Calculated properties

1. KSmSe$_{2}$ [R$\bar{3}$m], at p = 1.5 GPa: PBEsol+SOC average DOS within approximately ±0.2 eV of the Fermi level 2.061 states/eV per atom, maximum local spin moment 5.145 Bohr magnetons, largest orbital moment magnitude on any atom 1.976 Bohr magnetons
2. Mg$_{6}$Pd$_{2}$Ga [P$\bar{3}$m1]: DFT-PBEsol average DOS within approximately ±0.2 eV of the Fermi level 0.290 states/eV per atom
3. Ti$_{2}$MoNbRu$_{4}$ [P4/mmm]: DFT-PBEsol average DOS within approximately ±0.2 eV of the Fermi level 1.078 states/eV per atom, Hill-averaged shear modulus G$_{H}$ 75.45 GPa, Hill-averaged Young's modulus 205.8 GPa, second-order elastic constant C$_{11}$ 360.0 GPa, second-order elastic constant C$_{12}$ 191.7 GPa, second-order elastic constant C$_{13}$ 221.4 GPa
4. ScNb$_{4}$Cu [P4/mmm], at the lattice parameters of ScZr$_{4}$Cu: rVV10 average DOS within approximately ±0.2 eV of the Fermi level 1.762 states/eV per atom